Calculated properties

crystal	system	functional	remark	lower limit of log10 r_uptake(Ru(0001)) − log10 r_uptake(SiOCH) at 150 °C	log10(uptake rate on Ru(0001) / uptake rate on SiOCH) at 150 °C, upper limit
bare Ru(0001) against SiOCH (modelled by methylated amorphous SiO2 with 2.8 Si-CH3 and 1.4 OH per nm²)	initial uptake of bis(ethylcyclopentadienyl)ruthenium after the inhibitor butanal (100 Pa; a layer with a one-molecule gap in each cell wherever it stays), precursor at 10 Pa	transition-state theory on optB88-vdW//r²SCAN+rVV10 (no better than guessing on published processes)	r2SCAN+rVV10 missed its lab check on sticking probabilities; first steps on ideal surfaces, not a film's selectivity; one patch of a glass that a learned potential made; the limits are for a further step that takes 1 s or no time; the slab may have a lower form; this approach missed its lab check on selectivity; uptake on Ru(0001) may be too high; uptake on SiOCH may be too high	14.4	18.1